First-principles data

1. cubic Ge$_3$N$_4$ (space group I$\bar{4}$3d), neutral germanium self-interstitial, 28-atom simulation cell, Ge-rich chemical potentials: DFT (LDA) E$_{form}$ 7.21 eV
2. NbAsP (space group C2/m), neutral Nb-on-P antisite, 36-atom cell, from the pure elements: DFT (PBEsol) E$_{form}$ 2.06 eV
3. MgO (space group Fm-3m), neutral Li interstitial, 54-atom cell, O-rich: DFT (LDA) E$_{form}$ 5.27 eV
4. trigonal WMo$_2$CrN$_4$ (space group P3m1), neutral chromium monovacancy, vs. pure elements, 32 atoms/cell: DFT (PBEsol) (remark: doubtful: it includes the strain energy of another functional's geometry) E$_{form}$ 1.67 eV